La₂Rh₃Zn in R3̄m | PET-MAD-S 1.6 (machine-learned potential) (remark: without LO-TO splitting) | ω_max(Γ): 255 1/cm